DFT results

rhombohedral ZnCs₄P₂ [R3̄m, rhombohedral], (0001)-plane biaxial strain: -1.6%
functional: PBEsol
energy relative to the unstrained cell: 2.273 meV/atom
mean in-plane stress, positive in tension: -0.574 GPa

orthorhombic copper germanium selenide [Imm2, orthorhombic], (001)-plane biaxial strain: -1%
functional: HSE06
energy relative to the unstrained cell: 1.074 meV/atom
mean in-plane stress, positive in tension: -0.795 GPa

rhombohedral AlGaNP [R3m, rhombohedral], +1% equibiaxial strain in (0001), other strain components zero
functional: BLYP+D3(BJ)
energy relative to the unstrained cell: 2.223 meV/atom
mean in-plane stress, positive in tension: 2.156 GPa

monoclinic ordered CuScS₀.₅Te₁.₅ [C2, monoclinic], (100)-plane biaxial strain: +1%
functional: r2SCAN
energy relative to the unstrained cell: 1.326 meV/atom
mean in-plane stress, positive in tension: 0.894 GPa